DFT results

DFT (LDA) run on wurtzite germanium carbide (101̄0) surface, slab thickness 11.2 Å, H-passivated finished: electron affinity = 1.8 eV
DFT-PBEsol run on Ni3Al5 [P4/mmm], Au substituting for Ni (site 2 of 3), 8.33% Au finished: density of states within about 0.4 eV of the Fermi level = 0.354 states/eV per atom
DFT-PBEsol run on Ta₃Cl₈, atomically thin sheet (remark: doubtful: the average over energy may be far from the value at the Fermi level itself, and can even change the other way) finished: density of states within about 0.4 eV of the Fermi level = 0.249 states/eV per atom
r2SCAN+rVV10 run on α-gadolinium dicarbide (110) surface, 13.0 Å slab (remark: not the ground state) finished: density of states within about 0.2 eV of the Fermi level = 0.256 states/eV per atom, spin polarisation near the Fermi level = -13.99 %, largest spin moment on one atom = 6.766 μB
PBE+D3(BJ) run on In₂Au (111) surface [Fm3̄m, No. 225], 15.1 Å slab (remark: doubtful: it includes the strain energy of another functional's geometry) finished: surface energy = 0.8 J/m²
DFT-PBEsol run on Sn₂CdCl₆ [P3̄1m, No. 162] (remark: doubtful) finished: static permittivity = 20
DFT-PBE run on Mo₃NbTa [R3m, No. 160] finished: density of states within about 0.2 eV of the Fermi level = 0.530 states/eV per atom, shear modulus (Hill average) = 91.99 GPa, Young's modulus (Hill average) = 243.5 GPa, elastic constant C11 = 351.0 GPa, elastic constant C12 = 161.3 GPa, elastic constant C13 = 183.6 GPa
SCAN run on SrSe₂ [I4/mcm, No. 140], point defect Va_{Sr}×, 24-atom simulation cell finished: calculated widest gap near the Fermi level = 1.005 eV, calculated gap between filled and empty levels = 0.000 eV